Calculated properties

AlGeSe₃ in P3̄1m; r²SCAN+rVV10; formation energy: -0.62 eV/atom
Ho5Pt2Te2 in Cmce; r2SCAN; formation energy: -1.37 eV/atom
YSi2 in P6/mmm; PBEsol; formation energy: -0.62 eV/atom
TiP in Fm3̄m, NSP calculation; r2SCAN; formation energy: -1.22 eV/atom [observed: TiP (hexagonal, P63/mmc): formation enthalpy = -283 kJ/mol (298 K)]
TiLuO₃Br in C2/m; HSE06; formation energy: -3.12 eV/atom
RhTiSi in Pnma; r2SCAN; formation energy: -1.02 eV/atom
Os₂TbSi₂ in I4/mmm; r2SCAN; formation energy: -0.79 eV/atom
NiPt₂Ge in I4/mmm; r2SCAN; formation energy: -0.22 eV/atom